DFT results

Ni10SnSiSe4 (Cmmm) by r2SCAN-L (remark: doubtful: it includes the strain energy of another functional's geometry) -> energy relative to the composition-weighted average of Ni5SnSe2 and Ni5SiSe2 in their I4/mmm forms 15.99 meV per atom
Y5Rh2Pd (Fmmm), Y_Rh^{0} center, calculated in a cell of 32 atoms by PBEsol (remark: doubtful: it relaxed to a cell whose proportions differ from the given one's by over 8%) -> density of states within about 0.4 eV of the Fermi energy 1.006 states/eV per atom